Calculations on the band of the antisymmetric Si-C stretch of CH3 bonded to Si (mixed with the skeletal bend at Si bonded to two C, Cl and O; one mode per cell) at the reacting site after the step O-H* + SiMe3Cl → O-SiMe2Cl* + CH4 on SiO$_2$ (amorphous, surface OH: 4.1 nm⁻²) (1.5 nm² cell) with r²SCAN+rVV10 (remark: not checked against measurements; one small patch, and a learned potential made the glass; the product may have lower forms) yield an infrared intensity per cell for polarization perpendicular to the surface of 2.6 km/mol.
With RPBE, we obtain for Y at the coincidence interface of Cu(111) with N-terminated TiN(111) (one solute atom per 0.66 nm², matched at 4:3 surface cells, rotated by 30°, TiN strained by -2.4% and -2.4%) (remark: the same calculation in r2SCAN missed its lab check; an idealized interface, with no sites tried inside the TiN; may depend strongly on the coverage; the two sides sheared, so it depends on the coverage) a Rice-Wang embrittlement energy per solute atom, signed negative for embrittlers and positive for cohesion enhancers, solute ending up on the Cu fracture surface of 1.33 eV.